crystal	space group	system	functional	ionization energy [eV]
ZrP2O6F2	P-3m1	free-standing 2D crystal, 1 layer	HSEsol	9.26
(0 0 1)-oriented ScAgSe2 surface	P212121	6.5 Å film	HSE06	6.72